Calculated properties

TaMoS₃Se (P3m1) by optB88-vdW → formation energy -1.04 eV/atom
MnFeBr₄, nanosheet, +4% uniaxial strain in its plane, at right angles to a shortest lattice vector, other dimensions held by RPBE → work function 4.90 eV
LiICl₂ (R3̄m) by PBEsol+D3(BJ) → calculated smallest direct gap 1.877 eV
MoWSb2 (P-3m1) by MACE-MPA-0 (machine-learned potential) → formation energy 0.56 eV/atom
ordered As₂Se₀.₅S₀.₅ (Pc), at 2 GPa by r2SCAN+D3(BJ) → volume 20.9 Å³/atom
InAl₂As₂Sb (Cm) by GW (G₀W₀@PBE) → calculated smallest direct gap 1.272 eV
AlPS₂Te₂ (C2) by PBE+D3(BJ) → formation energy -0.27 eV/atom
Al₇P₄As₃ (R3m) by PBE → density 2.902 g/cm³, mean distance to the nearest neighbour 2.404 Å, lattice constant a 3.960 Å, lattice constant c 67.93 Å, mean distance from the Al site to its 4 nearest neighbours 2.426 Å